orthorhombic BaZr2O5 (Pnma) was studied in HSE06, where its computed minimum vertical gap between the valence and conduction bands equals 5.77 eV, its computed band gap in the presence of spin-orbit coupling equals 5.55 eV, its density equals 5.35 g cm⁻³ and its formation energy with respect to competing phases equals 68 meV per atom.

hexagonal InVCl3(21-30) surface (P63cm) was studied in r2SCAN+rVV10, where its surface energy σ equals 0.21 J m-2.